First-principles data

1. thiophene adsorbed on amorphous SiO2 with 4.1 F per nm², coverage 0.69 per nm², intact: r2SCAN+rVV10 (remark: one small patch, and a learned potential made the glass; the surface is metastable, as it has a lower form) d<sub>min</sub>(S_ads···O_surf), nonbonded 3.44 Å